1. NaSb(001) slab [P2₁/c], 11.2 Å slab: HSE06@PBE E_vac − E_CBM 2.52 eV
2. CrTiCN [R3m]: r2SCAN (remark: not the ground state) net magnetic moment μ 0.59 Bohr magnetons per atom
3. In₂O₃(100) slab [C2/m], 17.4 Å slab: r²SCAN+D3(BJ) (remark: doubtful: it includes the strain energy of another functional's geometry) surface energy σ 1.14 J/m^2
4. CuAuSb(010) slab [Pmm2], 14.7 Å slab: LDA (remark: doubtful: it includes the strain energy of another functional's geometry) surface energy σ 1.03 J/m^2